compound & symmetry & theory & ΔH_f [eV/atom] \\
\hline
hexagonal Li3Mg2Ga & P63/mmc & DFT (PBE) & -0.15 \\